Computed values

formula  symmetry  case  method  remark  result  measured
Ti-Pd-Pb compound TiPdPb  P-4, #81  (121) surface plane  DFT-r2SCAN  may be polar  surface energy σ 1.39 J/m2  -
Ca-Ag compound CaAg  Cmcm, #63  -  r2SCAN+rVV10  -  theoretical density 4.68 g/cc; decomposition energy (negative if stable) -30 meV per atom; energy of cohesion 2.97 eV per atom; total DOS at the Fermi energy 0.62 per eV per atom  -
Li4ZnP2 (lithium zinc phosphide)  R3m, #160  -  r2SCAN+rVV10  -  net spin moment 0.00 μB/atom  -
GaN (gallium nitride)  Pm-3n, #223  -  DFT-HSE06  -  calculated energy gap 2.80 eV  GaN (wurtzite, P63mc): band gap 3.44 eV (300 K)
GaAlTe3 (gallium aluminum telluride)  Cmc21, #36  -  DFT-r2SCAN  -  elastic shear modulus 18 GPa; Young modulus 44 GPa  -
TiV4C4 (titanium vanadium carbide)  C2/m, #12  -  DFT-PBEsol  -  theoretical density 5.63 g/cc; decomposition energy (negative if stable) 12 meV per atom; total DOS at the Fermi energy 0.41 per eV per atom  -
YGeTe3  Cmc21, #36  temperature: 900, bands: hse06, carriers: holes, doping: 19  strained cells' levels (r2SCAN, without spin-orbit coupling)  -  valence-band deformation potential 2.4 eV  -
PdSiSe3  C2/m, #12  -  r2SCAN+rVV10  -  elastic shear modulus 13 GPa; Young modulus 32 GPa  -